First-principles data

* gas-phase formation of WH2(CH3)4 and AlH2(CH3) from WH(CH3)5 and AlH3 via ligand exchange: ωB97X-D3(BJ) first reactant's reacting W–C bond length 2.13 Å, Mayer bond order of the reacting W-C bond in the first reactant 1.08, first reactant's Hirshfeld charge on tungsten 0.58 e, second reactant's reacting Al–H bond length 1.59 Å, Al–H Mayer bond order in the second reactant (reacting bond) 0.95, Hirshfeld charge on Al in the second reactant 0.49 e